Calculations on Rb2CoMnO4 in #82 with DFT-r2SCAN yield a maximum on-site magnetic moment of 2.86 μ_B, a μ_0M_s of 0.00 T, an absolute DOS spin polarization at E_F of 100 % and a ferromagnetic stabilization energy relative to the lowest competing magnetic order of -297 meV per magnetic atom.
Calculations on MgCrVO4 in #91 with r²SCAN+U yield a maximum on-site magnetic moment of 2.42 μ_B, a μ_0M_s of 0.16 T and a ferromagnetic stabilization energy relative to the lowest competing magnetic order of -33 meV per magnetic atom.
With DFT-r2SCAN, we obtain for YMn4Al8 in #139 a maximum on-site magnetic moment of 2.74 μ_B, a μ_0M_s of 0.00 T, an absolute DOS spin polarization at E_F of 0.0 % and a ferromagnetic stabilization energy relative to the lowest competing magnetic order of -20 meV per magnetic atom.
Calculations on defect pyrochlore RbNiCrF6 in #74 with DFT-r2SCAN (remark: the magnetic order is undecided) yield a maximum on-site magnetic moment of 2.37 μ_B, a μ_0M_s of 0.09 T and a ferromagnetic stabilization energy relative to the lowest competing magnetic order of -11 meV per magnetic atom.
Calculations on ScMnNi4 in F-43m with DFT-r2SCAN yield a maximum on-site magnetic moment of 4.04 μ_B, a μ_0M_s of 0.86 T, an absolute DOS spin polarization at E_F of 71 % and a ferromagnetic stabilization energy relative to the lowest competing magnetic order of 31 meV per magnetic atom.
Calculations on CsCrCl3 in #9 with r²SCAN+U+rVV10 yield a maximum on-site magnetic moment of 3.46 μ_B, a μ_0M_s of 0.00 T and a ferromagnetic stabilization energy relative to the lowest competing magnetic order of -16 meV per magnetic atom. In the lab, CsCrCl3 (phase not stated) shows an ordered moment of 3.2 μB (for Cr, neutron diffraction).
With DFT-r2SCAN, we obtain for gersdorffite-P213 (NiAsS) a maximum on-site magnetic moment of 0.36 μ_B, a μ_0M_s of 0.10 T, an absolute DOS spin polarization at E_F of 27 % and a ferromagnetic stabilization energy relative to the lowest competing magnetic order of 0.8 meV per magnetic atom.
With DFT-PBE, we obtain for Sr4Fe3ZrO12 in #204 a maximum on-site magnetic moment of 2.87 μ_B, a μ_0M_s of 0.56 T, an absolute DOS spin polarization at E_F of 11 % and a ferromagnetic stabilization energy relative to the lowest competing magnetic order of 30 meV per magnetic atom.
Calculations on Fe2OCl4 in #12 with r²SCAN+rVV10 yield a maximum on-site magnetic moment of 3.44 μ_B, a μ_0M_s of 0.00 T and a ferromagnetic stabilization energy relative to the lowest competing magnetic order of -258 meV per magnetic atom.
With DFT-PBE, we obtain for Fe3Sn2F13 in C2 a maximum on-site magnetic moment of 3.81 μ_B, a μ_0M_s of 0.00 T, an absolute DOS spin polarization at E_F of 0.0 % and a ferromagnetic stabilization energy relative to the lowest competing magnetic order of -230 meV per magnetic atom.
Calculations on LiFeO2 in #58 with DFT-HSE06 yield a maximum on-site magnetic moment of 3.98 μ_B, a μ_0M_s of 0.00 T and a ferromagnetic stabilization energy relative to the lowest competing magnetic order of -183 meV per magnetic atom. Experiment gives LiFeO2 (tetragonal, I41/amd) an ordered moment of 4.5 μB (for Fe, 77 K).
With r²SCAN+rVV10, we obtain for CsMnCl2F in #160 a maximum on-site magnetic moment of 4.36 μ_B, a μ_0M_s of 0.00 T and a ferromagnetic stabilization energy relative to the lowest competing magnetic order of -51 meV per magnetic atom.
With DFT-r2SCAN, we obtain for YFeCo2 in #166 a maximum on-site magnetic moment of 2.84 μ_B, a μ_0M_s of 0.95 T, an absolute DOS spin polarization at E_F of 57 % and a ferromagnetic stabilization energy relative to the lowest competing magnetic order of 80 meV per magnetic atom.
With DFT-HSE06, we obtain for NiCrO4 in #63 a maximum on-site magnetic moment of 1.70 μ_B, a μ_0M_s of 0.00 T and a ferromagnetic stabilization energy relative to the lowest competing magnetic order of -5 meV per magnetic atom.
With DFT-r2SCAN, we obtain for EuCO3 in R-3c a maximum on-site magnetic moment of 6.76 μ_B, a μ_0M_s of 1.14 T and a ferromagnetic stabilization energy relative to the lowest competing magnetic order of 2 meV per magnetic atom.
Calculations on MnV2O5 in #15 with r²SCAN+U yield a maximum on-site magnetic moment of 4.17 μ_B, a μ_0M_s of 0.35 T and a ferromagnetic stabilization energy relative to the lowest competing magnetic order of -29.1 meV per magnetic atom.
Calculations on Mn2TcF6 in #162 with r²SCAN+U yield a maximum on-site magnetic moment of 4.26 μ_B, a μ_0M_s of 0.46 T and a ferromagnetic stabilization energy relative to the lowest competing magnetic order of -39 meV per magnetic atom.
Calculations on Eu2SiSe4 in P21/m with r²SCAN+rVV10 (remark: the magnetic order is undecided) yield a maximum on-site magnetic moment of 6.90 μ_B, a μ_0M_s of 0.88 T and a ferromagnetic stabilization energy relative to the lowest competing magnetic order of 1 meV per magnetic atom.
Calculations on RbCoF4 in P4/mmm with DFT-HSE06 yield a maximum on-site magnetic moment of 3.15 μ_B, a μ_0M_s of 0.00 T and a ferromagnetic stabilization energy relative to the lowest competing magnetic order of -118 meV per magnetic atom.
Calculations on NbMnSi in #189 with DFT-PBE yield a maximum on-site magnetic moment of 1.79 μ_B, a μ_0M_s of 0.10 T, an absolute DOS spin polarization at E_F of 21 % and a ferromagnetic stabilization energy relative to the lowest competing magnetic order of -73 meV per magnetic atom.
With DFT-r2SCAN, we obtain for TiFeH3 in #63 a maximum on-site magnetic moment of 1.24 μ_B, a μ_0M_s of 0.00 T, an absolute DOS spin polarization at E_F of 0.0 % and a ferromagnetic stabilization energy relative to the lowest competing magnetic order of -99 meV per magnetic atom.
With DFT-r2SCAN, we obtain for VO2 in #74 a maximum on-site magnetic moment of 0.86 μ_B, a μ_0M_s of 0.35 T, an absolute DOS spin polarization at E_F of 100 % and a ferromagnetic stabilization energy relative to the lowest competing magnetic order of 43 meV per magnetic atom.
With r²SCAN+U, we obtain for K4Mn3O8 in #224 (remark: the magnetic order is undecided) a maximum on-site magnetic moment of 2.61 μ_B, a μ_0M_s of 0.15 T and a ferromagnetic stabilization energy relative to the lowest competing magnetic order of -70 meV per magnetic atom.
With r²SCAN+rVV10, we obtain for Sr8Fe2Sb2S7 in #12 a maximum on-site magnetic moment of 3.11 μ_B, a μ_0M_s of 0.00 T, an absolute DOS spin polarization at E_F of 0.0 % and a ferromagnetic stabilization energy relative to the lowest competing magnetic order of -124.6 meV per magnetic atom.
Calculations on RbMnCl4 in #8 with r²SCAN+U yield a maximum on-site magnetic moment of 3.78 μ_B, a μ_0M_s of 0.26 T and a ferromagnetic stabilization energy relative to the lowest competing magnetic order of 1.6 meV per magnetic atom.
With r²SCAN+U, we obtain for Ba3CoO4 in #15 (remark: the magnetic order is undecided) a maximum on-site magnetic moment of 2.32 μ_B, a μ_0M_s of 0.23 T and a ferromagnetic stabilization energy relative to the lowest competing magnetic order of 0.5 meV per magnetic atom.
With DFT-r2SCAN, we obtain for MnPdHg8 in #107 a maximum on-site magnetic moment of 4.22 μ_B, a μ_0M_s of 0.00 T, an absolute DOS spin polarization at E_F of 0.0 % and a ferromagnetic stabilization energy relative to the lowest competing magnetic order of -74 meV per magnetic atom.
Calculations on Ca2Hg2FeO5 in #166 with r²SCAN+U yield a maximum on-site magnetic moment of 3.70 μ_B and a μ_0M_s of 0.00 T.
Calculations on K3NaMnO3I2 in C2/m with r²SCAN+rVV10 yield a maximum on-site magnetic moment of 2.41 μ_B, a μ_0M_s of 0.00 T and a ferromagnetic stabilization energy relative to the lowest competing magnetic order of -158.5 meV per magnetic atom.
Calculations on CrNbVO6 in #8 with DFT-r2SCAN yield a maximum on-site magnetic moment of 2.36 μ_B, a μ_0M_s of 0.49 T and a ferromagnetic stabilization energy relative to the lowest competing magnetic order of 6 meV per magnetic atom.
With r²SCAN+rVV10, we obtain for Li2Mn3Te4 in #121 a maximum on-site magnetic moment of 4.33 μ_B, a μ_0M_s of 0.00 T and a ferromagnetic stabilization energy relative to the lowest competing magnetic order of -138 meV per magnetic atom.
Calculations on Th3UO8 in #166 with DFT-r2SCAN yield a maximum on-site magnetic moment of 1.72 μ_B, a μ_0M_s of 0.13 T and a ferromagnetic stabilization energy relative to the lowest competing magnetic order of 2 meV per magnetic atom.